Simulation summary

- amorphous InGaZnO4, O atom (neighbours In at 2.10 Å (which has 5 O), In at 2.22 Å (6 O), In at 2.24 Å (5 O), In at 2.39 Å (6 O)), pristine structure from quench run 2, 1 eV line broadening, absolute energy scale set by the measured peak of ZnO: LAK with a full core hole on r2SCAN geometries (remark: not checked against measurements; a learned potential made the glass) peak cross-section of the O K-edge absorption (1st of 4 peaks) 1.33 Mb, peak cross-section of the O K-edge absorption (2nd of 4 peaks) 0.63 Mb, peak cross-section of the O K-edge absorption (3rd of 4 peaks) 0.69 Mb, peak cross-section of the O K-edge absorption (4th of 4 peaks) 0.33 Mb